Computed values

Y3ONTe2 (space group Pnma, #62)
functional: r2SCAN shifted to the HSE06 gap
calculated onset energy in excess of the band gap Eg: 0.26 eV
photon energy hν at the 10 per micron onset of direct absorption: 2.27 eV
α at 589 nm (direct transitions only): 1.8 per μm
maximum theoretical PV efficiency for a 0.5-micrometer-thick absorber (direct absorption only): 20.8 %

Ca2LuRuO6 (space group P21/c, #14)
functional: r2SCAN shifted to the HSE06 gap
calculated onset energy in excess of the band gap Eg: 0.43 eV
photon energy hν at the 10 per micron onset of direct absorption: 3.00 eV
α at 589 nm (direct transitions only): 0.00 per μm
maximum theoretical PV efficiency for a 0.5-micrometer-thick absorber (direct absorption only): 6.0 %

CsLi2BS3 (space group Pnma, #62)
functional: r2SCAN meta-GGA
modulus of rigidity (G): 12.3 GPa
Young's modulus E: 31.5 GPa
Poisson's ratio ν: 0.28
theoretical density: 2.60 g/cm3
bulk modulus under hydrostatic loading: 23.5 GPa
elastic anisotropy (universal index): 0.55

Sc2Rh4Ir2B (space group I4/mmm, #139)
functional: r2SCAN meta-GGA
N(EF) including spin-orbit coupling: 0.50 per eV per atom
E_coh (SOC): 6.15 eV/atom

AgPb2Br5 (space group C2/c)
functional: r2SCAN shifted to the HSE06 gap + spin-orbit coupling
long-wavelength index of refraction: 2.38
ε∞: 5.68
index of refraction n for 589 nm light: 2.56
long-wavelength birefringence: 0.085
birefringence at 589 nm: 0.121
photon energy hν at the 1 per micron onset of direct absorption: 2.60 eV

Sm2Re3Si5 (space group P4/mnc, #128)
functional: r2SCAN meta-GGA
samarium 5d density of states at the Fermi energy per eV per samarium atom: 0.36
rhenium 5d density of states at the Fermi energy per eV per rhenium atom: 0.64
silicon 3p density of states at the Fermi energy per eV per silicon atom: 0.12

Na4Zr2Si3O12 (space group R-3c, #167)
functional: r2SCAN meta-GGA
effective mass of holes in the a–b plane: 1.7 mₑ
c-axis hole effective mass: 6.7 mₑ

Sc3Ni6Ge2 (space group Im-3m, #229)
functional: r2SCAN meta-GGA
principal component of the electric field gradient at the scandium site: 0.55 ×10²¹ V/m²
Sc-site field-gradient asymmetry parameter: 0.00
Sc quadrupolar coupling constant CQ (absolute value): 2.90 MHz
highest pure quadrupole resonance frequency of scandium: 0.621 MHz
principal component of the electric field gradient at the nickel site: 2.69 ×10²¹ V/m²
Ni-site field-gradient asymmetry parameter: 0.34